Calculated properties

1. Ba6PuO8 [Fm-3m]: r2SCAN+U magnetic moment 0.27 μB per atom
2. GdC6N9 [Cmcm]: DFT-r2SCAN magnetic moment 0.44 μB per atom